DFT results

interfacial N dangling bond backed by two Si and one Ga, with F added, in Si₃N₄ on the polar faces of GaN, 1.4 Å from the Ga-face GaN (0001) interface (interface 1) into the amorphous Si₃N₄ | HSE06 hybrid DFT (remark: one site in one model; the site was built around H, so may be tight; a lower structure may be missing; not checked against measurements) | E_bind(F) referenced to F interstitial 4.7 Å deep in a-Si₃N₄, EF = (EV + EC)/2 of GaN, positive for binding -1.47 eV | energy gained by binding F, relative to interstitial F 4.7 Å into a-Si₃N₄, for EF at the GaN conduction-band edge -4.68 eV